Simulation summary

| Crystal | Space group | Theory | Theoretical onset–gap separation (E_onset − E_gap) [eV] | Direct optical absorption onset E_onset at 10 μm⁻¹ [eV] | 589 nm absorption coefficient due to k-conserving transitions [per μm] | Theoretical maximum power conversion efficiency of a 0.5 μm thick solar cell from direct absorption [%] |
|---|---|---|---|---|---|---|
| S2SnSr | #31 | r²SCAN+rVV10 shifted to the HSE06 gap | 0.03 | 1.87 | 12 | 31.9 |
| Mg14MnTiO16 | Pmmm | r²SCAN+U shifted to the HSE06 gap | 1.17 | 2.83 | 0.017 | 2.3 |
| Ra3Bi2O6 | I4/mmm | r²SCAN shifted to the HSE06 gap | 0.58 | 2.92 | 4.1 | 15.8 |
| NaSe4Sr2Y | #10 | r²SCAN+rVV10 shifted to the HSE06 gap | 1.15 | 3.44 | 0.00 | 2.7 |